Computed values

r2SCAN run on AlZr6N8 (P3m1) finished: lowest of the three principal plasma energies = 0.72 eV, intermediate principal plasma energy normalized to the largest = 1, flat-surface solar absorptance = 46 %, daylight transmittance at a film thickness of 10 nm = 81 %, −Re(ε)/Im(ε) at a wavelength of 800 nm = 5.21, R(800 nm) = 87 %
r2SCAN run on MnHg2In4Pb2 (P2/m), wavelength: 633, thickness: 10 finished: lowest of the three principal plasma energies = 3.87 eV, intermediate principal plasma energy normalized to the largest = 0.83, R(633 nm) = 75 %, −Re(ε)/Im(ε) at a wavelength of 633 nm = 0.93, CIE L* = 88, color coordinate a* = 1
r2SCAN run on Th6AsS4 (C2/m) finished: lowest of the three principal plasma energies = 2.27 eV, intermediate principal plasma energy normalized to the largest = 0.69, flat-surface solar absorptance = 36 %, daylight transmittance at a film thickness of 10 nm = 45 %, −Re(ε)/Im(ε) at a wavelength of 633 nm = 1.00, R(633 nm) = 68 %
r²SCAN+rVV10 run on NbO2 (Pbcn) finished: lowest of the three principal plasma energies = 1.88 eV, intermediate principal plasma energy normalized to the largest = 0.75, flat-surface solar absorptance = 63 %, daylight transmittance at a film thickness of 10 nm = 77 %, −Re(ε)/Im(ε) at a wavelength of 1550 nm = 0.15, R(1550 nm) = 54 %